With rev-vdW-DF2, we obtain for Ru(tmm)(CO)2 adsorbed on Al-terminated RuAl(100) (tmm: trimethylenemethane) (remark: a bond is so stretched that an adsorbate may be little more than its pieces) a shortest bond from adsorbate Ru to surface Al of 2.46 Å, a shortest bond from adsorbate Ru to surface Ru of 3.05 Å, a shortest bond from adsorbate C to surface Al of 2.11 Å, a longest C-C bond length within the adsorbate of 1.46 Å, a longest Ru-C bond length within the adsorbate of 1.90 Å and a C-O bond length within the adsorbate of 1.17 Å.